DFT results

## SiIn [Fm-3m]
PET-OMAD-S (machine-learned potential) results
energy relative to the I-4m2 structure: 19.66 meV/atom

## wurtzite SiGe
PET-OMat-S (machine-learned potential) results
energy relative to the I-4m2 structure: 12.48 meV/atom